{"compound": "Pnma Ni2Si(101) on P-3m1 SrMg2As2(0001)", "method": "r2SCAN+rVV10", "remark": "this method failed a lab check: work of separation", "work of separation [J/m²]": 1.61}
{"compound": "ZnSe(110)/PbSe(100)", "method": "r2SCAN+rVV10", "work of separation [J/m²]": 0.303, "shortest distance across [Å]": 2.50, "interface dipole [eV]": 0.570}
{"compound": "Pd2Si(11-21)/Ru(10-11), coincidence cell 3", "method": "r2SCAN+rVV10", "work of separation [J/m²]": 4.13, "shortest distance across [Å]": 2.38, "contact potential [eV]": 0.0393}
{"compound": "Al(111)/YPt3(111)", "method": "r2SCAN+rVV10", "work of separation [J/m²]": 3.40, "shortest distance across [Å]": 2.38, "contact potential [eV]": -0.330}
{"compound": "Fm-3m Au(111) on P-3m1 Ag2BaS2(0001)", "method": "r2SCAN+rVV10", "remark": "this method failed a lab check: work of separation", "work of separation [J/m²]": 1.17}
{"compound": "In(001)/AuSn4(010)", "method": "r2SCAN+rVV10", "work of separation [J/m²]": 0.836, "shortest distance across [Å]": 2.83, "contact potential [eV]": -0.336}
{"compound": "Ti2AlC(0001)/Cu(100), coincidence cell 3", "method": "r2SCAN+rVV10", "work of separation [J/m²]": 4.31, "shortest distance across [Å]": 2.55, "contact potential [eV]": 0.189}
{"compound": "NaTmS2(10-14)/Si(100)", "method": "r2SCAN+rVV10", "work of separation [J/m²]": 1.20, "shortest distance across [Å]": 2.27, "interface dipole [eV]": -1.80}
{"compound": "Nb2Se3(10-1)/Co2Si(001), coincidence cell 2", "method": "r2SCAN+rVV10", "work of separation [J/m²]": 1.24, "shortest distance across [Å]": 2.27, "contact potential [eV]": 0.0449}
{"compound": "I41/amd BaCu2O2(101) on F-43m BN(110), fit 2", "method": "r2SCAN+rVV10", "work of separation [J/m²]": 0.411, "shortest distance across [Å]": 1.92, "interface dipole [eV]": -0.878}
{"compound": "P-3m1 Sc2C(01-11) on Pna21 ZnCl2(010)", "method": "r2SCAN+rVV10", "remark": "this method failed a lab check: work of separation", "work of separation [J/m²]": 1.87}
{"compound": "SmRh(100)/KH(100)", "method": "r2SCAN+rVV10", "remark": "this method failed a lab check: work of separation", "work of separation [J/m²]": 1.29}